[r2SCAN] Co4Fe3 in No. 139, (105) surface plane: vacuum work function = 4.57 eV